{"formula": "Fe₅PdPt₂", "sg": "I4/mmm, #139", "xc": "mBEEF", "enthalpy of formation [eV atom⁻¹]": -0.25}